formula	space group	method	result
orthorhombic ZrCuSi	Pnma	DFT (r2SCAN)	solar absorptivity of a planar surface 49 %; plasmonic FOM (−Re ε/Im ε) at 633 nm 0.00; reflectivity at 633 nm 49 %
cubic CaMgPd₂	Fm3̄m	DFT (r2SCAN)	solar absorptivity of a planar surface 25 %; plasmonic FOM (−Re ε/Im ε) at 633 nm 0.97; reflectivity at 633 nm 65 %; visible light transmission (VLT) at 10 nm film thickness 47 %
orthorhombic YNiSi₃	Cmmm	r²SCAN+rVV10	solar absorptivity of a planar surface 47 %; plasmonic FOM (−Re ε/Im ε) at 633 nm 0.00; reflectivity at 633 nm 51 %
LuY2BeB5	Amm2	DFT (r2SCAN)	solar absorptivity of a planar surface 50 %; plasmonic FOM (−Re ε/Im ε) at 633 nm 0.12; reflectivity at 633 nm 46 %